First-principles data

Ag in fcc Ir (at the Σ5 (001) twist GB) (1.35 solute atoms per nm²) was studied in RPBE (remark: the same calculation in r2SCAN missed its lab check), where its min. E_seg, E(most stable segregation site) − E(most stable site in bulk Ir) equals -0.85 eV.